When WCr2Al (Imm2) is calculated with DFT-r2SCAN, the minimum tungsten–chromium bond distance d_min is 2.55 Å, the dNN(Cr–Cr) is 2.57 Å and the minimum chromium–aluminum bond distance d_min is 2.61 Å. When La8NiIr5 (I-4) is calculated with DFT-r2SCAN, the minimum lanthanum–iridium bond distance d_min is 2.85 Å and the minimum lanthanum–nickel bond distance d_min is 2.87 Å. When Y2MgRh2 (C2/c) is calculated with DFT-r2SCAN, the minimum magnesium–rhodium bond distance d_min is 2.64 Å and the minimum yttrium–rhodium bond distance d_min is 2.90 Å. We ran DFT-r2SCAN on Ca2AgSn5 (I-42m) and found that its minimum silver–tin bond distance d_min is 2.91 Å, its dNN(Sn–Sn) is 2.98 Å and its minimum calcium–tin bond distance d_min is 3.30 Å.